Calculated properties

Formula, Space group, System, Method, Remark, Result
2H-SnS2, P-3m1, "iron atom occupying a tin lattice site, growth conditions most conducive to defect formation", r2SCAN+rVV10 with HSE06 band edges, further charges may be stable, "defect formation energy ΔHD,q (q = -2, EF = EV) 4.81 eV"
La2 O9 Si3 (001) surface, C2/m, "terminated by half a plane of O, with 2 O and Si beneath, from the bulk band edges", DFT (r2SCAN), -, EA 1.86 eV
polar orthorhombic HfO2, Pca2_1, magnesium atom occupying a hafnium lattice site adjacent to a titanium atom occupying a hafnium lattice site, DFT (r2SCAN), Mg_Hf–Ti_Hf(-4) may not be converged, transition level (3-/4-) above Ev 4.71 eV
Ba2 Ge2 Mg1 O7 (001) surface, P-42_1m, "terminated by 2 Ba, with 2 O beneath, from the bulk band edges", DFT (r2SCAN), -, E_vac − E_VBM 3.62 eV